At the ωB97M-V/SMD//B3LYP-D4 level, the first transition state in the aqueous cleavage of the Si-N bond of Si(NHSiH3)2(OH)-NHSiH3 (a cluster model of silicon nitride) by OH⁻ with N(CH3)4⁺ (3 further explicit waters, etchant at 1 mol/L, its parts already together, associative path; at this point: Si-O forms) shows a Si(central)–N(leaving) Wiberg index of 0.76, a net atomic charge of the silicon centre from intrinsic atomic orbitals of 1.75 e, an IAO charge on the leaving N of -1.18 e and a Si-O Wiberg bond order (forming bond) of 0.17.
According to ωB97M-V/SMD//B3LYP-D4, the first intermediate in the aqueous cleavage of the Si-N bond of Si(OSiH3)2(OH)-NHSiH3 (a cluster model of silicon oxynitride) by water (helped by H3PO4) (3 further explicit waters, etchant at 1 mol/L, associative path; at this point: adduct) has a Si(central)–N(leaving) Wiberg index of 0.42, a net atomic charge of the silicon centre from intrinsic atomic orbitals of 1.86 e and an IAO charge on the leaving N of -0.93 e.
At the ωB97M-V/SMD//B3LYP-D4 level, the first transition state in the aqueous cleavage of the Si-N bond of SiF3-NHSi(OH)3 (a cluster model of silicon nitride) by HF (3 further explicit waters, etchant at 1 mol/L, associative path; at this point: Si-F forms and H transfer) shows a Si(central)–N(leaving) Wiberg index of 0.82, a net atomic charge of the silicon centre from intrinsic atomic orbitals of 2.04 e, an IAO charge on the leaving N of -1.23 e and a Si-F Wiberg bond order (forming bond) of 0.16.
According to ωB97M-V/SMD//B3LYP-D4, the second intermediate in the aqueous cleavage of the Si-N bond of Si(NH2)2-NH in the ring Si(NH2)2NH(SiH2NH) (a cluster model of silicon nitride) by HF (3 further explicit waters, etchant at 1 mol/L, associative path; at this point: adduct) has a Si(central)–N(leaving) Wiberg index of 0.35, a net atomic charge of the silicon centre from intrinsic atomic orbitals of 1.80 e, an IAO charge on the leaving N of -0.98 e and a Wiberg bond index of the newly formed Si–F bond of 0.53.
At the ωB97M-V/SMD//B3LYP-D4 level, the fifth intermediate in the aqueous cleavage of the Si-N bond of Si(NH2)3-NH2 (a cluster model of silicon nitride) by water (helped by acetic acid) (3 further explicit waters, etchant at 1 mol/L, associative path; at this point: adduct) shows a Si(central)–N(leaving) Wiberg index of 0.47, a net atomic charge of the silicon centre from intrinsic atomic orbitals of 1.73 e, an IAO charge on the leaving N of -0.77 e and a Wiberg bond index of the newly formed Si–O bond of 0.70.
According to ωB97M-V/SMD//B3LYP-D4, the second intermediate for Si-N bond breaking in Si3N4 wet etching by aqueous HF (cluster model Si(NH2)(OH)2-N(SiH3)2) (3 further explicit waters, etchant at 1 mol/L, associative path; at this point: adduct) has a Si(central)–N(leaving) Wiberg index of 0.45, a net atomic charge of the silicon centre from intrinsic atomic orbitals of 1.88 e, an IAO charge on the leaving N of -1.13 e and a Wiberg bond index of the newly formed Si–F bond of 0.57.
According to ωB97M-V/SMD//B3LYP-D4, the second transition state in the aqueous cleavage of the Si-N bond of Si(NH2)3-NHSi(NH2)3 (a cluster model of silicon nitride) by water (helped by H3PO4) (3 further explicit waters, etchant at 1 mol/L, associative path; at this point: H transfer) has a Si(central)–N(leaving) Wiberg index of 0.67, a net atomic charge of the silicon centre from intrinsic atomic orbitals of 1.71 e and an IAO charge on the leaving N of -1.20 e.
According to ωB97M-V/SMD//B3LYP-D4, the second intermediate for Si-N bond breaking in Si3N4 wet etching by aqueous HF (cluster model Si(NH2)2F-NHSiH3) (1 further explicit water, etchant at 1 mol/L, associative path; at this point: adduct) has a Si(central)–N(leaving) Wiberg index of 0.38, a net atomic charge of the silicon centre from intrinsic atomic orbitals of 1.86 e and an IAO charge on the leaving N of -0.94 e.
At the ωB97M-V/SMD//B3LYP-D4 level, the fourth transition state in the aqueous cleavage of the Si-N bond of Si(NH2)3-NHBH2 (a cluster model of SiBN) by HF with H3O⁺ (3 further explicit waters, etchant at 1 mol/L, its parts already together, associative path; at this point: Si-F forms) shows a Si(central)–N(leaving) Wiberg index of 0.70, a net atomic charge of the silicon centre from intrinsic atomic orbitals of 1.77 e, an IAO charge on the leaving N of -0.95 e and a Si-F Wiberg bond order (forming bond) of 0.09.
According to ωB97M-V/SMD//B3LYP-D4, the second intermediate in the aqueous cleavage of the Si-N bond of Si(NH2)3-NHSiH3 (a cluster model of silicon nitride) by two HF (3 further explicit waters, etchant at 1 mol/L, its parts already together, associative path; at this point: adduct) has a Si(central)–N(leaving) Wiberg index of 0.78, a net atomic charge of the silicon centre from intrinsic atomic orbitals of 1.78 e, an IAO charge on the leaving N of -1.18 e and a Wiberg bond index of the newly formed Si–F bond of 0.48.
According to ωB97M-V/SMD//B3LYP-D4, the fifth transition state in the aqueous cleavage of the Si-N bond of Si(NH2)3-NHSi(OH)3 (a cluster model of silicon nitride) by F⁻ (3 further explicit waters, etchant at 1 mol/L, associative path; at this point: Si-N breaks) has a Si(central)–N(leaving) Wiberg index of 0.18, a net atomic charge of the silicon centre from intrinsic atomic orbitals of 1.81 e and an IAO charge on the leaving N of -1.01 e.
At the ωB97M-V/SMD//B3LYP-D4 level, the fifth intermediate in the aqueous cleavage of the Si-N bond of Si(NH2)2F-NHSiH3 (a cluster model of silicon nitride) by water (helped by H2SO4) (3 further explicit waters, etchant at 1 mol/L, its parts already together, associative path; at this point: adduct) shows a Si(central)–N(leaving) Wiberg index of 0.48, a net atomic charge of the silicon centre from intrinsic atomic orbitals of 1.80 e and an IAO charge on the leaving N of -0.94 e.